β-Si3N4(0001) with 6.0 NH2 and 6.0 NH per nm², band of the Si-N stretch of NH bonded to Hf and Si (one mode per cell) at the reacting site after the step N-Hf(NH2)(NEtMe)2* + NH3 → N-Hf(NH2)2(NEtMe)* + HNEtMe (earlier: Hf(NEtMe)4 binds at N-H and loses NEtMe as HNEtMe, then NH3 replaces the grafted group's NEtMe with NH2, releasing HNEtMe), 1.5 nm² cell
functional: rev-vdW-DF2
remark: not checked against measurements; the product may have lower forms
out-of-plane IR intensity per cell: 77 km/mol